Calculated properties

With EAM (force field), we obtain for FePd3Ni4 (I4/mmm, No. 139) a volume per atom of 12.7 Å³/atom.
With DFT-PBEsol, we obtain for the point defect Cu_i^{×} in Cu6BiO8 (Fm-3m, No. 225) (30-atom supercell, referenced to the pure elements) a formation energy E_f of 1.97 eV.
With DFT-PBEsol, we obtain for the point defect Cd_Sb (5-fold site) in La2PtNi4Sb3 (C222, No. 21) (sublattice concentration 1/9) an energy of substitution of 1.83 eV.
Calculations on the (11-20) surface of NaPdO6I (P312) (5.1 Å film) with DFT (r2SCAN) yield a surface energy per unit area of 1.44 J/m^2.
Calculations on MgZr2 (C2/m, No. 12) with DFT (r2SCAN) yield an E_form of 0.03 eV per atom.
Calculations on a sheet of Bi2Sb2Ga2Te9 with hybrid DFT (HSE06) yield a theoretical widest gap in the density of states around EF of 1.261 eV and a theoretical highest occupied to lowest unoccupied eigenvalue gap of 1.261 eV.
Calculations on the (10-10) surface of Sc4RhPd2Au (R-3m) (4.0 Å film) with DFT (r2SCAN) yield a density of electronic states g(E) within roughly 0.2 eV on either side of the Fermi level of 0.700 states/eV per atom.
Calculations on the (001) surface plane of NaFeGe2O6 (C2/c, No. 15) (5.3 Å thick film) with WC (remark: not the ground state; doubtful: it includes the strain energy of another functional's geometry) yield a surface energy per unit area of 1.10 J/m^2.
Calculations on Cu2CdSiO4 (Pmn21) with SG4 yield a volume per atom of 11.7 Å³/atom.
With hybrid DFT (HSE06), we obtain for the (110) surface plane of Tl2ReCl2Br4 (C2/m, No. 12) (5.7 Å thick film) (remark: not the ground state) an IP of 6.70 eV.
With DFT (r2SCAN), we obtain for V2CuNi (C2/m, No. 12) an E_form of 0.00 eV per atom.
With HISS, we obtain for the (001) surface plane of Y2Pt2In3 (C2/m, No. 12) (20.3 Å thick film) (remark: doubtful: it includes the strain energy of another functional's geometry) a surface energy per unit area of 1.22 J/m^2.